First-principles data

- CuBaO₂ (Cmmm): r2SCAN density 6.324 g/cm³, mean distance to the nearest neighbour 2.152 Å, lattice constant a 5.673 Å, lattice constant b 11.59 Å, lattice constant c 3.718 Å, shortest distance from Cu to another atom 1.946 Å